Calculated properties

According to r2SCAN, the (0001) surface plane of Sr3CrN3 (strontium chromium nitride) [P63/m] (thickness t = 5.3 Å) (remark: doubtful) has an electron affinity (EA) of 1.78 eV. At the PBE level, Fe6ZnHgC2 [Fm-3m] shows a volumetric mass density of 9.223 g/cc, a nearest-neighbor distance averaged over all atoms of 2.075 angstrom, a lattice parameter along the a axis of 7.664 angstrom, a mean Zn–neighbor distance (12 nearest neighbors) of 2.710 angstrom and a mean Hg–neighbor distance (12 nearest neighbors) of 2.710 angstrom. According to PBEsol, neutral V_Hf (next to 4 C and 2 N) in Hf4C3N [Pm-3m] (32-atom simulation cell) has a density of electronic states g(E) within roughly 0.4 eV on either side of the Fermi level of 0.183 states/eV per atom. At the LDA level, a (001) film of Fe2CoO3 (about 13 Å thick) shows a magnetic moment of 1.80 Bohr magnetons per atom. According to PBEsol, Ga2NP [R3m] (remark: doubtful) has a density of electronic states g(E) within roughly 0.4 eV on either side of the Fermi level of 0.067 states/eV per atom. At the PBEsol level, BiRuO3 (bismuth ruthenium oxide) [R3c] shows a density of electronic states g(E) within roughly 0.4 eV on either side of the Fermi level of 0.579 states/eV per atom. According to PBE, the (100) surface plane of ZrFePdSi2 (zirconium iron palladium silicide) [I-4m2] (thickness t = 3.9 Å) (remark: doubtful) has a nearest-neighbor distance averaged over all atoms of 2.339 angstrom, a geometric slab thickness excluding atomic radii of 2.714 angstrom and a shortest interatomic distance of 2.252 angstrom. According to SevenNet-l3i5 (machine-learned potential), Pb3SSeTe [I4mm] has a frequency of the lowest Γ-point optical mode (negative values denote imaginary frequencies) of -37.00 cm⁻¹. At the r2SCAN level, the (010) surface of MgZnO2 [Cm] (6.5 Å film) shows an electron affinity (EA) of 3.22 eV. According to PET-OMat-S (machine-learned potential), the (001) surface plane of orthorhombic NiGe [Pnma] (thickness t = 5.7 Å) has a surface energy of 1.18 J m⁻². At the PBEsol level, the (001) surface plane of B1 PbS (thickness t = 8.8 Å) shows a theoretical energy band gap of 0.87 eV. In experiments on bulk PbS (cubic, Fm-3m), the band gap is 0.41 eV (298 K). According to r2SCAN, Pb2SO [Pmc21] (remark: doubtful: it includes the strain energy of another functional's geometry) has an energy of mixing ΔE_mix (reference states: PbO and PbS, both in space group Pbcm) of 169.5 meV/atom. At the rev-vdW-DF2 level, the (100) surface plane of Ag2HgSiTe4 [I-42m] (thickness t = 6.3 Å) shows an electron affinity (EA) of 4.09 eV. According to AM05, a (100) film of MgZn (about 8 Å thick ({11-20} on the underlying hexagonal axes), with Cd for the outermost Mg) has a WF of 3.71 eV. At the PBE level, the (110) surface plane of chalcopyrite AgAlSe2 [I-42d] (thickness t = 4.3 Å) shows an electron affinity (EA) of 3.55 eV. According to LDA, the (001) surface of rock-salt TaC [Fm-3m] (9.0 Å film) has a surface energy of 2.10 J m⁻². In the lab, TaC (phase not stated) shows a mean surface energy of 1.29 J/m² (1373 K). According to PBEsol, Ti2WSi6 (titanium tungsten silicide) [C222] has a V/N of 13.6 Å³/atom. At the SevenNet-l3i5 (machine-learned potential) level, neutral O_i in zinc-blende CdTe (32-atom cell, Cd-rich growth conditions) shows a ΔEf of -0.20 eV. According to PBEsol, PdNiGe2 (palladium nickel germanide) [Pmn21] has a V/N of 14.7 Å³/atom. According to PBEsol, the (100) surface plane of SiO2 [I41/amd] (thickness t = 3.5 Å) (remark: doubtful: it includes the strain energy of another functional's geometry) has a surface energy of 0.93 J m⁻². Measurements on SiO2 (amorphous) find a mean surface energy of 0.27 J/m² (surface enthalpy). At the optB86b-vdW level, FeNiTe2 (iron nickel telluride) [P-3m1] (remark: doubtful: it includes the strain energy of another functional's geometry) shows a formation enthalpy of -0.05 eV atom⁻¹. At the PBEsol+D3(BJ) level, the (001) surface of Cu [Fm-3m] (9.1 Å film) (remark: doubtful: it includes the strain energy of another functional's geometry) shows a surface energy of 2.92 J m⁻². In the lab, Cu (Fm-3m) shows a mean surface energy of 1.725 J/m². At the PBEsol0 level, a neutral O vacancy (site 4 of 4) in ZrHf3O8 [Pmmm] (24-atom cell) shows a theoretical largest energy gap near the Fermi level of 2.997 eV and a theoretical occupied-unoccupied gap of 2.480 eV. At the PBE level, the (11-20) surface of Li2FCl [P3m1] (7.1 Å film) shows a valence band maximum below the vacuum level of 7.28 eV. According to MACE-MPA-0 (machine-learned potential), the (001) surface plane of MoCr2Si6 (molybdenum chromium silicide) [C222] (thickness t = 19.3 Å) has a surface energy of 1.69 J m⁻². According to LDA (VWN), a two-dimensional (2D) nanosheet of r-BN [R3m] (5L) has an electron effective mass m* of 0.49 m₀. At the PBE level, the (0001) surface of InGaO3 [R-3] (9.4 Å film) (remark: doubtful: it includes the strain energy of another functional's geometry) shows a surface energy of 1.07 J m⁻². At the LDA level, the (11-20) surface plane of Ge2SiC [R3m] (thickness t = 7.1 Å) shows a density of electronic states g(E) within roughly 0.2 eV on either side of the Fermi level of 0.251 states/eV per atom. According to PBEsol, Ge substituting for Si (site 5 of 6) in HfTiSi2 [Cm] (6.25% Ge) has a density of electronic states g(E) within roughly 0.4 eV on either side of the Fermi level of 0.353 states/eV per atom. At the vdW-DF-C09 level, a neutral In vacancy in AlInO3 [R32] (40-atom cell, from the pure elements) shows a ΔEf of 7.49 eV. According to LDA, Te substituting for P (next to 1 Al and 3 Ga) in GaAlNP [P3m1] (under -1% of biaxial strain in the (0001) plane (on the ordered crystal's own axes), 1 in 8) has a lattice parameter along the a axis of 3.420 angstrom, a c lattice constant of 11.62 angstrom, an average distance from the dopant site to its 4 nearest neighbors of 2.556 angstrom and a relative change in mean atomic volume of 1.934 %. According to rev-vdW-DF2, neutral V_W in WMoTe4 (tungsten molybdenum telluride) [P-6m2] (24-atom simulation cell) has a mean outward NN displacement Δr around the defect of -0.079 angstrom and a largest displacement of a host atom of 0.267 angstrom.